Computed values

PtNi2B3 in C2/m, no. 12 | OFR2 | ΔEf -0.15 eV per atom
PtV4 in R-3m, no. 166 | LDA (remark: doubtful: it includes the strain energy of another functional's geometry) | ΔEf -0.26 eV per atom